Relaxed structures from a DFT study of the aqueous cleavage of the Si-O bond of SiF3-OSO2OH (a cluster model of SiO2 in sulfuric acid) by HF with H3O⁺; 3 further explicit waters, its parts already together

They can include metastable forms and fragments. Learned potentials proposed many of the starting structures.

An intermediate (4 F, 11 H, 8 O, 1 S and 1 Si atoms, charge +1, singlet), relaxed in B3LYP-D4 in a continuum of water:
25
pbc="F F F"
O 1.868 0.018 1.149
S 1.464 1.404 0.953
O 1.778 2.313 2.014
O 2.169 1.938 -0.323
O -0.001 1.437 0.568
Si -1.565 1.586 1.511
F -0.933 0.65 2.667
F -1.34 3.178 1.597
F -2.239 0.953 0.166
F -3.03 1.651 2.262
O -0.938 -0.322 -1.893
O -0.847 -2.622 -0.695
O 1.503 0.463 -2.358
O 0.353 -2.051 1.505
H 0.924 -1.225 1.359
H 2.096 -0.303 -2.46
H -1.336 0.275 -1.217
H 0.014 -0.009 -2.081
H -0.895 -1.248 -1.47
H -0.374 -3.316 -1.188
H -1.744 -2.971 -0.545
H 1.566 0.955 -3.196
H 1.962 1.369 -1.145
H -0.141 -2.285 0.634
H -0.313 -1.838 2.187

The reactants' complex (4 F, 11 H, 8 O, 1 S and 1 Si atoms, charge +1, singlet), relaxed in B3LYP-D4 in a continuum of water:
25
pbc="F F F"
O -0.427 -2.188 -1.633
S -1.622 -1.489 -1.166
O -2.787 -2.321 -1.06
O -1.837 -0.197 -1.795
O -1.239 -1.06 0.377
Si -0.438 -1.866 1.524
F -0.722 -1.164 2.905
F -0.928 -3.364 1.624
F 1.117 -1.903 1.269
F 1.137 1.061 1.947
O 1.832 1.094 -0.692
O 1.948 -1.148 -1.879
O -0.597 1.985 -1.028
O -1.056 2.17 1.558
H -1.158 3.055 1.948
H 1.79 1.022 0.29
H 1.943 -0.241 -1.371
H -1.103 1.179 -1.356
H 2.575 1.687 -0.897
H 1.026 -1.562 -1.799
H 2.583 -1.745 -1.44
H -0.871 2.128 -0.067
H 0.38 1.708 -0.992
H 0.266 1.515 1.857
H -1.812 1.644 1.876
